Computed values

| formula | symmetry | case | theory | remark | result |
|---|---|---|---|---|---|
| Si2N2O | Cmc21 | interstitial Zn, in the lowest form on its migration path | DFT-r2SCAN | not checked against measurements | relaxation volume in charge state +2 with the Fermi level at the valence band maximum -15.7 Å3; relaxation volume in charge state +2 with the Fermi level at the conduction band minimum 5.6 Å3 |
| alpha-quartz silicon dioxide | - | Na-Mg pair (Na_i–Mg_Si), lowest-energy structure taken separately for each charge | DFT-r2SCAN | depends on the cell's size; not checked against measurements | relaxation volume in charge state 0 34.0 Å3 |